According to r2SCAN meta-GGA, Ag at the Σ11 (113)[1-10] symmetric tilt grain boundary in fcc Rh (substituting on the most compressed Rh site, one solute atom per 0.84 nm²) (remark: this method missed its lab check) has a segregation energy from a substitutional site in bulk Rh (negative if bound) of -0.02 eV.